Computed values

Q: What does HSE06 on r2SCAN geometries give for an O atom (bonded to 1 Ga and 2 Zn; 2.48 Å from the defect) at interstitial H (charge +1; as a hydroxyl; nearest metals Ga at 2.4 Å, In at 2.6 Å, In at 2.8 Å, Zn at 2.9 Å and Ga at 3.1 Å) in amorphous InGaZnO4 (cooled at 270 K/ps) (remark: such values missed their lab check; a learned potential made the glass)?
A: The quadrupole coupling C_Q of ¹⁷O is 4.82 MHz.